Calculated properties

compound  functional  remark  result
the reaction SiH2Br2* → SiHBr2* + H* on Mo(110)  rev-vdW-DF2  it probably has a faster way to split; the saddle is mainly another motion than the bond's breaking; further bonds break past the saddle  TS Si···H distance (bond cleavage) 1.67 angstrom; abs(ν_imag) at the TS, rigid slab 64 cm-1; net Bader charge on the adsorbate in the activated complex -0.95 e; change in forward activation energy on including zero-point energy -0.05 eV
surface step SiH4* + F* ⟶ SiH3* + HF* on tetragonal WSi2(112) terminated by Si  rev-vdW-DF2  -  TS Si···H distance (bond cleavage) 1.87 angstrom; H-F bond length in the transition state (forming bond) 1.26 angstrom; abs(ν_imag) at the TS, rigid slab 1070 cm-1; net Bader charge on the adsorbate in the activated complex -0.49 e; change in forward activation energy on including zero-point energy -0.09 eV
the reaction SiHN(C(CH3)(NCH3))(CH3)* → SiN(C(CH3)(NCH3))(CH3)* + H* on Ni/Si-terminated NiSi(111)  rev-vdW-DF2  the surface itself rearranges  TS Si···H distance (bond cleavage) 1.95 angstrom; abs(ν_imag) at the TS, rigid slab 390 cm-1; net Bader charge on the adsorbate in the activated complex -0.63 e
the reaction SiHF2* → SiF2* + H* on Si-terminated MnP-type RhSi(011) (axes b < a < c)  rev-vdW-DF2  -  TS Si···H distance (bond cleavage) 2.40 angstrom; abs(ν_imag) at the TS, rigid slab 338 cm-1; net Bader charge on the adsorbate in the activated complex 0.29 e; change in forward activation energy on including zero-point energy -0.07 eV